According to r2SCAN+rVV10, the reaction MoO2Cl2 → MoO2Cl* + Cl* (dissociative adsorption) on Ru(0001)-(2×2)-O surface (0.25 ML, hcp sites) (A = 1.01 nm² per surface cell) has a transition-state Bader charge of the reacting Ru atom of 0.07 e, a transition-state Bader charge of the reacting O atom of -1.04 e, a transition-state Bader charge of the reacting Mo atom of 2.28 e and a transition-state Bader charge of the reacting Cl atom of -0.50 e.